DFT results

Neutral antisite Pt on the Cu sublattice (Pt_Cu) in Pt₂CuAl₆ in Immm (36-atom cell, μi = μi(pure element)) was studied in LDA (remark: doubtful: it includes the strain energy of another functional's geometry), where its E_f equals -2.20 eV. The (110) surface of Ru4GeSi3 in P4/mmm (4.1 Å film) was studied in HSE06, where its electron work function equals 4.78 eV. A (110) slab of MgTaRh₂ in P4/mmm (film thickness 4.3 Å) was studied in PBEsol, where its E_surf equals 1.94 J m-2. Within r2SCAN+D4, La5Cu4Zn in P4/mmm (remark: doubtful: it includes the strain energy of another functional's geometry) is found to have a ΔEf of -0.13 eV per atom. Within OFR2, Sn replacing In (Sn_In) (site 2 of 3) in PtIn₅ in Fmmm (1 out of 20) (remark: doubtful: it includes the strain energy of another functional's geometry) is found to have a substitutional energy of 0.33 eV. Within BEEF-vdW, Ag replacing Sc (Ag_Sc) in discandium carbide in P3̄m1 (25% Ag substitution) is found to have an electronic DOS in a window of about ±0.4 eV centered on the Fermi energy of 0.712 states/eV per atom. A (101̄1) slab of karelianite (vanadium(III) oxide) (film thickness 7.9 Å) was studied in PBEsol (remark: doubtful), where its E_surf equals 1.47 J m-2. A neutral N vacancy (V_N) (site 4 of 8) in HfMo₂CrN₄ in Pm (32-atom cell, μi = μi(pure element)) was studied in MACE-MPA-0 (machine-learned potential), where its E_f equals 1.08 eV. VCr₅ in Cmmm was studied in MACE-MPA-0 (machine-learned potential), where its polycrystalline shear modulus in the Voigt-Reuss-Hill approximation equals 117.8 GPa, its Young's modulus (Voigt–Reuss–Hill average) equals 303.0 GPa, its Poisson's ratio from the Hill-averaged bulk and shear moduli equals 0.286, its aggregate compressional wave velocity VP equals 7.419 km s⁻¹, its aggregate shear-wave velocity VS equals 4.061 km s⁻¹ and its θD from the mean sound velocity equals 588.1 K. Within HSE06, a (112̄0) slab of MgCd₂Sn₂Se₅ in R3m (film thickness 6.1 Å) (remark: doubtful) is found to have a conduction band minimum below the vacuum level of 4.38 eV. Within rVV10, niobium disulphide in R3m is found to have a ΔEf of -1.16 eV per atom. In the lab, NbS2 (phase not stated) shows a formation enthalpy of -1.23 eV/atom (298.15 K). A (100) slab of W₇Ag in Cmmm (film thickness 6.3 Å) was studied in r2SCAN, where its mean NN distance equals 2.549 angstrom, its film thickness t from the outermost nuclear positions equals 5.133 angstrom and its shortest nearest-neighbor distance equals 2.473 angstrom.